DFT results

ordered AlSe0.5S0.5 in P-6m2
functional: PET-OMAD-S+D3(BJ) (machine-learned potential)
E_f: -0.74 eV/atom

Cu3GeTe2 in P63/mmc
functional: HSE
remark: doubtful: it includes the strain energy of another functional's geometry
E_f: 0.00 eV/atom

HgCdSeTe in Pmn21
functional: GGA-PBEsol
E_f: -0.33 eV/atom

ZnCu2MgO4 in Pmm2
functional: LDA
remark: doubtful: it includes the strain energy of another functional's geometry
E_f: -1.25 eV/atom

AlLiNiSc in F-43m
functional: HSE
E_f: -0.47 eV/atom

Sn2Ga3PdCa3 in P-62m
functional: mBEEF
remark: doubtful: it includes the strain energy of another functional's geometry
E_f: -0.61 eV/atom

HfTa4W5 in P4/mmm
functional: WC
remark: doubtful: it includes the strain energy of another functional's geometry
E_f: -0.04 eV/atom

CdCa2Sb2 in Cmc21
functional: GGA-PBEsol
E_f: -0.81 eV/atom

Nb2W3Ta2 in R-3m
functional: SCAN+rVV10
E_f: -0.06 eV/atom

CoNbHfSi2 in I-4m2
functional: MACE-MPA-0 (machine-learned potential)
E_f: -0.30 eV/atom

CuSr2O2Cl2 in I4/mmm
functional: GGA-PBEsol
remark: doubtful: it includes the strain energy of another functional's geometry
E_f: -2.16 eV/atom

Ba3S in Cmme
functional: GGA-PBEsol
E_f: -0.87 eV/atom

NbTaTi2C3 in Cm
functional: RPA@r²SCAN
remark: doubtful: it includes the strain energy of another functional's geometry
E_f: -0.79 eV/atom

BaYAg4 in F-43m
functional: PET-OMAD-S (machine-learned potential)
E_f: -0.08 eV/atom

Zr2Ti2BiSb in I4mm
functional: r²SCAN-L
E_f: -0.46 eV/atom

GaNi2Pt in I-4m2
functional: r²SCAN
E_f: -0.36 eV/atom